Simulation summary

With r²SCAN, we obtain for Cs2Pd2PtSe4 (Fmmm) an average nearest-neighbor distance around Pd (CN = 4) of 2.480 angstrom.